Computed values

1. SnGe3HfSiAs8 in Pm: DFT (PBE) volume 27.1 Å³/atom
2. cubic perovskite CsCdF3 in Pm-3m: SevenNet-0 (machine-learned potential) volume 19.1 Å³/atom
3. ordered Ta$_{0.25}$Nb$_{0.75}$N in Pmm2: DFT (PBE) volume 10.7 Å³/atom
4. Cs$_{2}$LiInI$_{6}$ (cesium lithium indium iodide) in P4/mmm: PET-OMAD-S (machine-learned potential) volume 41.1 Å³/atom
5. Ba$_{2}$PbSnO$_{6}$ (barium lead tin oxide) in P4/mmm: DFT (PBEsol) volume 15.0 Å³/atom
6. ZrNb$_{5}$N$_{6}$ (zirconium niobium nitride) in R32: DFT (PBEsol) volume 10.6 Å³/atom
7. Th$_{2}$SbPTe$_{2}$ in P-4m2: DFT (r2SCAN) volume 28.4 Å³/atom
8. Fe$_{5}$Co$_{4}$Pd intermetallic in P4/mmm: EAM (force field) (remark: doubtful: it relaxed to a cell whose proportions differ from the given one's by over 8%) volume 11.7 Å³/atom
9. Co$_{2}$SSb$_{2}$O in Pm, +1.5% (010) biaxial strain: PET-OMAD-S (machine-learned potential) volume 15.3 Å³/atom
10. ordered W$_{0.5}$Mo$_{0.5}$Te$_{2}$ in Pmma, uniaxial strain ∥ [001]: -0.5%: rVV10 volume 26.5 Å³/atom
11. Co$_{4}$HfTaSi$_{4}$ (cobalt hafnium tantalum silicide) in Cmmm: RPBE volume 13.3 Å³/atom
12. In3GaSe3S in P3m1, -1% biaxial strain in the (0001) plane: rVV10 volume 28.3 Å³/atom